We ran r2SCAN-D4//ωB97X-D3(BJ) on the gas-phase dissociative electron attachment e⁻ + CoMe2 → CoMe + CH3⁻ (remark: not checked against measurements) and found that its thermochemical threshold E$_{th}$(0 K) is 2.02 eV.